First-principles data

The (101) surface of Ca2CuO3 in Immm (ending in Ca over O) was studied in DFT (r2SCAN), where its computed band gap at the surface equals 1.14 eV.

Within hybrid DFT (HSE06), In<sub>i</sub> in Ti<sub>2</sub>In<sub>2</sub>O<sub>7</sub> in C2/m, monoclinic is found to have a trap level E<sub>t</sub> − E<sub>v</sub> (3+/+) of 3.43 eV, a trap depth E<sub>c</sub> − E<sub>t</sub> (3+/+) of 1.44 eV, a trap level E<sub>t</sub> − E<sub>v</sub> (+/0) of 4.12 eV, a donor ionization energy (+/0) of 0.74 eV, an acceptor ionization energy (0/−) of 4.43 eV and a trap depth E<sub>c</sub> − E<sub>t</sub> (0/−) of 0.43 eV.

Mn<sub>Cu</sub> in Ga<sub>3</sub>CuAs<sub>2</sub>Se<sub>2</sub> in P-4m2, tetragonal was studied in r2SCAN with HSE06 band edges (remark: further charges may be stable), where its number of unpaired electrons in the +1 charge state equals 5.

Within hybrid DFT (HSE06), the (11-20) surface of Cd5Te4S in R3m (ending in Cd5Te4S over Cd5Te4S, from the bulk band edges) is found to have an ionization potential of 5.66 eV.